AsNa₃S₄ [I4̄3m], Ge-for-As substitution, 1/4 substitution | PW91 (remark: doubtful: it includes the strain energy of another functional's geometry) | substitutional energy 0.10 eV
AsIn₃P₂ [P3m1], neutral In-site vacancy (next to 3 As and 1 P), 24-atom cell, chemical potentials of the pure elements | r2SCAN (remark: doubtful: it includes the strain energy of another functional's geometry) | formation energy 3.44 eV
scheelite LaNbO₄(001) slab, 11.7 Å slab | PBEsol | electron affinity χ 3.01 eV
BaSrHfTiO6 [Pmmm] | PBE | electron band mass 0.67 mₑ
CaPd2Ge2 [I4/mmm], As substituting for Ge, 1 in 10 | PBE | substitutional energy -0.09 eV
SrAlGeH [P3m1], (11-20) surface, 6.4 Å film | optB88-vdW | electron work function 4.16 eV
SSeZn₂ [P4̄m2] | PBEsol | static dielectric constant κ 9.7
Mo₃S₈W [Imm2], neutral S-site vacancy (site 2 of 4), 24-atom simulation cell | GFN1-xTB (tight binding) (remark: doubtful: it relaxed to a cell whose proportions differ from the given one's by over 8%) | calculated largest gap near E_F 0.419 eV | calculated energy gap between occupied and unoccupied states 0.419 eV
InN₅Sc₄ [I4/mmm] | PBEsol (remark: without LO-TO splitting) | ω_max(Γ) 630 1/cm
F₃PY₂ [Cmmm], Si-for-P substitution, 1/4 substitution | PBEsol | total spin magnetic moment of the cell 1 Bohr magnetons | max. atomic spin moment m_s 0.203 Bohr magnetons
Mg₂O₃Zn [P3̄m1], neutral Zn-site vacancy, +3% equibiaxial strain in (0001) ∥ cubic {111}, supercell size: 24 atoms | PBE0 | calculated largest gap near E_F 4.031 eV | calculated energy gap between occupied and unoccupied states 0.000 eV | total spin magnetic moment of the cell 2 Bohr magnetons | max. atomic spin moment m_s 0.218 Bohr magnetons
gamma-AlH₃(010) slab, 11.1 Å slab | HSE06@PBE | E_vac − E_VBM 6.93 eV
ScBiO2Te [I4mm], Cd substituting for Bi, 1 in 5 | PBE | substitutional energy 0.15 eV
As₂GaIn(112̄0) slab [P3m1], 10.5 Å slab | PBE | electron affinity χ 4.17 eV
AgP₄TiZn₃ [P4̄3m], neutral Ti antisite on the P site, 36-atom simulation cell | PBE | near-Fermi-level density of states (DOS, window half-width ≈ 0.4 eV) 0.204 states/eV per atom
Li₂NbO₆Ta [R3], neutral Li antisite on the Nb site, 40-atom simulation cell | LDA | calculated largest gap near E_F 2.747 eV | calculated energy gap between occupied and unoccupied states 0.000 eV
MoO₆W [Pm], two-dimensional (2D) nanosheet, layer count 2 | LDA (remark: doubtful) | electron affinity χ 7.33 eV
Ge₂O₆Ti(001) slab [C2], 11.6 Å slab | PBEsol | mean nearest-neighbour (NN) spacing 1.744 angstrom | film thickness t from the outermost nuclear positions 9.312 angstrom | shortest interatomic distance d_min 1.720 angstrom
CuScTe₂(112̄0) slab [P3m1], 6.3 Å slab | PBE | calculated minimum vertical band gap 0.618 eV
GaInSe₂, two-dimensional (2D) nanosheet | LDA (remark: doubtful) | E_vac − E_VBM 5.49 eV
Al2AsBi [R3m], (11-20) surface, 4.2 Å film | PBE+D3(BJ) (remark: doubtful: it includes the strain energy of another functional's geometry) | surface energy γ 0.55 J m-2
rhombohedral BaO₃Ti [R3m], Fe-for-Ti substitution, biaxial ε_∥ = -3% on (0001), doping level 1/7 | PBEsol | total spin magnetic moment of the cell 2 Bohr magnetons | max. atomic spin moment m_s 1.609 Bohr magnetons
CoGeNiSi [Pmn2₁] | AM05 | near-Fermi-level density of states (DOS, window half-width ≈ 0.2 eV) 0.378 states/eV per atom
PtPdAuIn [Pmm2] | PBE | cell volume per atom 17.2 A^3/atom